Computed values

MoTe₂ containing 10^18.5 Nb atoms/cm³, grown at 650 °C and anion richness 0.3 (0 = anion-poor, 1 = anion-rich) | VASP (PBEsol with hybrid band edges) (remark: an upper limit) | log10 of the number of compensating elementary charges per cm³: 12
Cu₂O doped to 10^16 cm⁻³ with nitrogen, grown at 1000 °C in 10^0 bar of hydrogen with the anion chemical potential a fraction 0.55 of the way from the anion-poor to the anion-rich limit, and subsequently annealed at 600 °C | VASP (PBEsol with hybrid band edges) (remark: hydrogen from H2 or its compound with the anion, whichever gives it the lower chemical potential) | log10 of the number of compensating elementary charges per cm³: 19.44 | log₁₀(solubility/cm⁻³): 15.39 | supersaturation of the dopant: 0.155 eV